Task: estimate the r2SCAN result for tetragonal EuVNiAs2 (I-4m2, no. 119).
Answer: bulk modulus 71 GPa

Q: What does HSE06 give for La2CuAl3 (P3m1)?
A: The D(E) averaged from about 0.2 eV below to about 0.2 eV above EF is 0.453 states/eV per atom.